First-principles data

Task: estimate the DFT-PBEsol result for Li$_{3}$BaGaTe$_{4}$ [P$\bar{4}$3m, no. 215].
Answer: effective mass of electrons 0.37 m₀

Q: What does DFT-PBE give for orthorhombic BaTiO$_{3}$?
A: The effective mass of electrons is 0.84 m₀.
Experiment gives BaTiO3 (phase not stated) an electron mass of 10 m_e (smallest effective mass, slightly oxygen-deficient).

Q: What does DFT (LDA) give for CsAgMgSe$_{2}$ [P$\bar{4}$m2, no. 115]?
A: The effective mass of electrons is 0.11 m₀.

Task: estimate the r2SCAN+rVV10 result for Sc$_{6}$GaN$_{7}$ [C2/m, no. 12].
Answer: effective mass of electrons 0.29 m₀

Task: estimate the DFT-PBE result for YSc$_{3}$In$_{3}$N$_{7}$ [I4mm, no. 107] (shear strain of +1.8% between the [110] and [001] directions) (remark: doubtful: the gap is so narrow that the bands may be inverted).
Answer: effective mass of electrons 0.23 m₀

Q: What does DFT-PBEsol give for ordered Ga$_{0.5}$Al$_{0.5}$N [P3m1, no. 156]?
A: The effective mass of electrons is 0.24 m₀.

Task: estimate the DFT-PBEsol result for In2Ga3AlN6 [Cm] (-0.75% biaxial strain in the (100) plane).
Answer: effective mass of electrons 0.11 m₀

Task: estimate the rev-vdW-DF2 result for TiF$_{2}$Cl$_{2}$ [Cmmm, no. 65] ((010) biaxial strain, ε = -1%) (remark: doubtful).
Answer: effective mass of electrons 1.41 m₀

Task: estimate the DFT-PBEsol result for 27R-SiC (-2.4% [1$\bar{1}$00] uniaxial strain, lateral dimensions fixed).
Answer: effective mass of electrons 0.39 m₀
Experimentally, unstrained SiC (α, P63mc) has an electron mass of 0.6 m_e (averaged effective mass).

Task: estimate the revPBE result for β-NaFeO2-type ZnGeN$_{2}$ ((001) biaxial strain, ε = +1.5%).
Answer: effective mass of electrons 0.17 m₀

Q: What does PW91 give for TlBiSe$_{2}$ [R$\bar{3}$m, no. 166] (remark: doubtful: the gap is so narrow that the bands may be inverted)?
A: The effective mass of electrons is 0.11 m₀.

Task: estimate the DFT-PBEsol result for ordered Cd$_{0.5}$Mg$_{0.5}$S$_{0.75}$Se$_{0.25}$ [P3m1, no. 156].
Answer: effective mass of electrons 0.18 m₀

Task: estimate the PBE+D3(BJ) result for In$_{2}$Te$_{5}$ [I4/m, no. 87].
Answer: effective mass of electrons 0.33 m₀

Task: estimate the RPBE result for ordered Ba$_{0.5}$Sr$_{0.5}$TiO$_{3}$ [P4/mmm, no. 123].
Answer: effective mass of electrons 0.59 m₀

Q: What does GLLB-SC give for ordered Ga$_{0.75}$Al$_{0.25}$N [C2/m, no. 12] (remark: doubtful)?
A: The effective mass of electrons is 0.32 m₀.

Task: estimate the DFT-PBEsol result for marcasite-type RuP$_{2}$ (+1% uniaxial deformation along [100]).
Answer: effective mass of electrons 0.63 m₀